Cd3S2Se (space group P3m1) by GGA-PBE → enthalpy of formation -0.6 eV/atom
Mg3SeO6 (space group R-3) by rSCAN (remark: doubtful: it includes the strain energy of another functional's geometry) → enthalpy of formation -2.2 eV/atom
epsilon-indium(II) selenide by PBE+D3(BJ) → enthalpy of formation -0.5 eV/atom [experimental value: InSe (phase not stated): formation enthalpy -120 kJ/mol]
orthorhombic palladium monosilicide by GGA-PBEsol → enthalpy of formation -0.6 eV/atom [experimental value: formation enthalpy -57.8 kJ/mol, or -0.3 eV/atom]
InGaSSe (space group R3m), isolated sheet, 1L by DFT-LDA (remark: doubtful: it includes the strain energy of another functional's geometry) → enthalpy of formation -0.6 eV/atom
CaNi2O4 (space group I41/a) by GGA-PBE → enthalpy of formation -1.4 eV/atom
CuPt-ordered InGaSb2 (space group R3m) by PET-OMAD-S (machine-learned potential) → enthalpy of formation -0.1 eV/atom
HfNbGe2O8 (space group P422) by rev-vdW-DF2 (remark: doubtful: it includes the strain energy of another functional's geometry) → enthalpy of formation -2.4 eV/atom
Pb3SSeTe (space group I4mm) by GGA-PBEsol → enthalpy of formation -0.4 eV/atom
Ge3Sb2Se2STe3 (space group Cm) by PET-MAD-S 1.6 (machine-learned potential) → enthalpy of formation -0.1 eV/atom
HgMg3Zn2S4Se2 (space group Cm) by PET-OMAD-S (machine-learned potential) → enthalpy of formation -0.9 eV/atom
Heusler LiAg2Sn by GGA-PBEsol → enthalpy of formation -0.3 eV/atom
Ti2IrNiGe2 (space group Pmn21) by r²SCAN → enthalpy of formation -0.7 eV/atom
1T-vanadium(IV) telluride, isolated sheet, 1L by PET-OMat-S (machine-learned potential) (remark: doubtful: it includes the strain energy of another functional's geometry) → enthalpy of formation -0.3 eV/atom
In2SiGeO7 (space group Cm) by TPSS (remark: doubtful: it includes the strain energy of another functional's geometry) → enthalpy of formation -2.0 eV/atom
Zn6SeS2Te3 (space group P31m) by r2SCAN+D4 (remark: doubtful: it includes the strain energy of another functional's geometry) → enthalpy of formation -0.7 eV/atom
rhombohedral ZnIn2S4 (space group R3m) by DFT-LDA (remark: doubtful: it includes the strain energy of another functional's geometry) → enthalpy of formation -0.7 eV/atom
PdPt3Ge2Si2 (space group Pm) by GGA-PBEsol → enthalpy of formation -0.6 eV/atom
Na2NiCl4 (space group Pbam) by PET-OMat-S (machine-learned potential) → enthalpy of formation -1.4 eV/atom
Co2Ir7Ag2Cu (space group Pm) by GGA-PBEsol → enthalpy of formation 0.2 eV/atom
As4Se5S, isolated sheet by DFT-LDA (remark: doubtful: it relaxed to a cell whose proportions differ from the given one's by over 8%) → enthalpy of formation 0.0 eV/atom
Li4BaSe2I2 (space group P4/mmm) by SevenNet-l3i5 (machine-learned potential) → enthalpy of formation -1.4 eV/atom
InTaO4 (indium orthotantalate) (space group Cmcm) by revPBE → enthalpy of formation -2.2 eV/atom
AlInGaSb3 (space group P1) by GGA-PBE → enthalpy of formation -0.1 eV/atom